First-principles data

compound & symmetry & system & method & remark & result \\
\hline
Cd2SeTe & P-4m2 & Sb substituting for Se, 12.5% Sb & DFT-PBE & - & calculated gap between filled and empty levels 0.000 eV \\
ordered W$_{0.5}$Mo$_{0.5}$S$_2$ & P$\bar{6}$m2 & Fe substitutional on Mo, sublattice concentration 1/4 & PBE+D3(BJ) & - & calculated gap between filled and empty levels 0.033 eV \\
chalcopyrite zinc silicon diphosphide & I$\bar{4}$2d & neutral Zn-on-P antisite, 32-site supercell & DFT-PBE & - & calculated gap between filled and empty levels 0.000 eV \\
Ga9 In2 N12 Y1 & P1 & neutral Ga vacancy (site 4 of 9), 24-site supercell & DFT (LDA) & - & calculated gap between filled and empty levels 0.247 eV \\
ordered InP$_{0.5}$Sb$_{0.5}$ & P$\bar{4}$m2 & Sn substitutional on In, dopant: Sn, 25% & DFT-PBE & - & calculated gap between filled and empty levels 0.000 eV \\
Sn2Si3Ge5 & Cm & neutral Si vacancy (site 2 of 3), 30-atom cell & DFT-PBE & - & calculated gap between filled and empty levels 0.000 eV \\
As1 Ga1 In1 P1 & Pm & Si substitutional on As (site 2 of 3), sublattice concentration 1/6 & DFT-PBE & - & calculated gap between filled and empty levels 0.000 eV \\
ordered In$_{0.5}$Ga$_{0.5}$As & Amm2 & neutral Ga-on-In antisite (site 3 of 3), 32-site supercell & PBE+D3 & - & calculated gap between filled and empty levels 0.072 eV \\
Al1 O8 Sc1 Ta2 & Imm2 & P substitutional on O (site 1 of 4), sublattice concentration 1/24 & mBJ & - & calculated gap between filled and empty levels 2.356 eV \\
As1 In5 P2 Sb2 & P1 & neutral In vacancy (site 2 of 5), 30-site supercell & PBE+D3 & - & calculated gap between filled and empty levels 0.000 eV \\
In1 N4 Sc2 Y1 & R$\bar{3}$m & C substitutional on N (next to 3 In and 3 Sc), dopant: C, 25% & DFT-r2SCAN & - & calculated gap between filled and empty levels 0.000 eV \\
ordered Ge$_{1.5}$Si$_{1.5}$N$_4$ & Pm & C substitutional on N (site 6 of 8), sublattice concentration 1/16 & PBE0@PBE & - & calculated gap between filled and empty levels 2.659 eV; net spin moment of the cell 1 μB; largest spin moment on one atom 0.227 μB \\
Bi1 F1 S2 Sr1 & - & neutral S vacancy (5-fold site) in a sheet, 20-site supercell & SCAN & - & calculated gap between filled and empty levels 0.000 eV \\
Ga6P3Sb2As & P1 & neutral P-on-Ga antisite (site 2 of 3), 48-atom cell & DFT-PBE & doubtful: it relaxed to a cell whose proportions differ from the given one's by over 8% & calculated gap between filled and empty levels 0.195 eV \\
ordered W$_{0.5}$Mo$_{0.5}$Te$_2$ & - & Br substitutional on Te (next to 2 Mo and 1 W) in a sheet, dopant: Br, 12.5% & DFT-PBE & - & calculated gap between filled and empty levels 0.000 eV \\
ordered Si$_{0.5}$Ge$_{0.5}$ & Pmm2 & neutral Ge vacancy (next to 1 Ge and 3 Si), 32-site supercell & DFT-PBE & - & calculated gap between filled and empty levels 0.000 eV \\